DFT results

Cu2MgIn2S5 (Cm) | r²SCAN | elastic constant (C11): 114 GPa | elastic constant (C12): 38.6 GPa | elastic constant (C13): 55.4 GPa | elastic constant (C22): 117 GPa | elastic constant (C23): 57.0 GPa | elastic constant (C33): 93.8 GPa
yttrium iridium zinc silicide Y2Ir3ZnSi4 (#115) | r²SCAN | reflectance (450 nm): 39 % | reflectance (550 nm): 50 % | reflectance (633 nm): 58 % | reflectance (650 nm): 59 %
C8H18N2S (#2) | r²SCAN+rVV10 | energy above hull: 149 meV/atom | cohesive energy: 4.12 eV/atom | density: 1.18 g/cm³
LiInGe2O6 (C2/c) | r²SCAN | electron mass (at 3° from a): 0.34 m_e | electron mass (along b): 0.36 m_e | electron mass (at 3° from the normal to the ab plane): 0.38 m_e
Li-Hf-Pt-In compound LiHfPtIn (#216) | r²SCAN | energy of formation: -0.82 eV/atom
C1 Sc6 Se5 (#12) | r²SCAN | permittivity at 633 nm (ε1): 1.9 | permittivity at 633 nm (ε2): 4.3
palladium rhodium selenide PdRh3Se8 (#12) | r²SCAN+rVV10 | states at the Fermi level: 0.48 per eV per atom
C2 Cl9 Gd5 (#14) | r²SCAN+rVV10 | calculated least direct gap: 0.79 eV
CaMg2Ag (Cmcm) | r²SCAN | absorption of a small sphere in water (400 to 700 nm): 18 μm²/μm³ | absorption of a small sphere in water (700 to 1350 nm): 3.6 μm²/μm³
rubidium platinum antimonide Rb2PtSb2 (#63) | r²SCAN+rVV10 | electron mass (along a): 0.13 m_e | electron mass (along c): 0.93 m_e | electron mass (along b): 3.8 m_e
Rb4KCu3F12 (I4/mmm) | r²SCAN | energy of formation: -2.47 eV/atom
ordered HgTe0.5S0.5 (#122) | r²SCAN+rVV10 | volume: 29.9 Å³/atom